According to HSE06, magnetite (triiron tetraoxide) has a highest spin magnetic moment among all atomic sites of 4.017 Bohr magnetons. When it is measured, the ordered moment is 3.82 μB (single crystal, for Fe, 298 K, A (tetrahedral) site, 1.2% Ti, room temperature uncertain).
At the vdW-DF2 level, a (11-20)-oriented AcCuF6 surface [R-3m] (10.7 Å thick film) shows a highest spin magnetic moment among all atomic sites of 1.099 Bohr magnetons.
According to r2SCAN+SOC, Cs2NaMnH6 [P-3m1] has a highest spin magnetic moment among all atomic sites of 2.092 Bohr magnetons and a maximum absolute site-resolved orbital moment m_orb of 0.017 Bohr magnetons.
At the revTPSS level, Cs2KMoBr3Cl3 [Fmm2] shows a highest spin magnetic moment among all atomic sites of 1.232 Bohr magnetons.
At the r2SCAN+rVV10 level, NaMnSi2O6 [C2/c] shows a highest spin magnetic moment among all atomic sites of 3.437 Bohr magnetons.
According to HSE06, ZrVS4 [Pc] has a highest spin magnetic moment among all atomic sites of 1.483 Bohr magnetons.
According to r²SCAN, Cu at the Ca position (CuCa) in Ca3PBr3 [Pm-3m] (4.76% Cu-doped) (remark: doubtful: differences from other cells or methods may come from unequal k-meshes, smearings or other settings) has a highest spin magnetic moment among all atomic sites of 0.598 Bohr magnetons.
According to HISS, a (11-20)-oriented Co4ZnGa3 surface [R-3m] (6.0 Å thick film) has a highest spin magnetic moment among all atomic sites of 1.806 Bohr magnetons.
According to LDA, a neutral Al-on-As antisite (site 4 of 4) in Ga3Al2PAs4 [P1] (30-atom cell) has a highest spin magnetic moment among all atomic sites of 0.000 Bohr magnetons.
According to rMS-RPBEl, Tl11HgNb4S16 [I-4m2] has a highest spin magnetic moment among all atomic sites of 0.290 Bohr magnetons.
At the r2SCAN+rVV10 level, a (100)-oriented RbK2OsO4 surface [I-4m2] (15.8 Å thick film) shows a highest spin magnetic moment among all atomic sites of 0.464 Bohr magnetons.
At the LDA level, CaMn2SnO6 [R3] shows a highest spin magnetic moment among all atomic sites of 4.609 Bohr magnetons.
At the rVV10 level, FeC6N6H8O2 [C2/m] shows a highest spin magnetic moment among all atomic sites of 3.485 Bohr magnetons.
At the LDA level, SrMn2Sb2 [P-3m1] shows a highest spin magnetic moment among all atomic sites of 4.185 Bohr magnetons.
According to GGA-PBEsol, Nb substituting for Si in orthorhombic MgSiN2 [Pna21] (1 in 8) (remark: doubtful: differences from other cells or methods may come from unequal k-meshes, smearings or other settings) has a highest spin magnetic moment among all atomic sites of 0.432 Bohr magnetons.
At the GGA-PBEsol level, a (001)-oriented cotunnite-type manganous fluoride surface [Pnma] (3.4 Å thick film) (remark: not the ground state) shows a highest spin magnetic moment among all atomic sites of 4.308 Bohr magnetons.
At the HSE06 level, a (001)-oriented orthorhombic perovskite ScVO3 surface (7.5 Å thick film) shows a highest spin magnetic moment among all atomic sites of 1.624 Bohr magnetons.
At the MS-B86bl level, K2RuBr6 [C2/m] shows a highest spin magnetic moment among all atomic sites of 1.516 Bohr magnetons.
According to r2SCAN+rVV10, a (100)-oriented perovskite InCrO3 surface (5.4 Å thick film) (remark: not the ground state) has a highest spin magnetic moment among all atomic sites of 2.454 Bohr magnetons.
At the GGA-PBEsol level, a (010)-oriented Fe2Nb2O7 surface [C2/m] (8.1 Å thick film) shows a highest spin magnetic moment among all atomic sites of 3.388 Bohr magnetons.
At the BLYP level, a (001) film of RbTiSe2 (about 8 Å thick (on the ordered crystal's own axes)) shows a highest spin magnetic moment among all atomic sites of 0.858 Bohr magnetons.
According to LDA, a neutral Ga vacancy (site 1 of 4) in Ga2AlPAs2 [P3m1] (48-atom cell) has a highest spin magnetic moment among all atomic sites of 0.167 Bohr magnetons.
According to HSE06, a (010)-oriented Ag2NiGaF8 surface [Cmmm] (3.7 Å thick film) has a highest spin magnetic moment among all atomic sites of 1.657 Bohr magnetons.
According to HSE06, a sheet of YFeF6 [C2/m] (2 layers) has a highest spin magnetic moment among all atomic sites of 4.226 Bohr magnetons.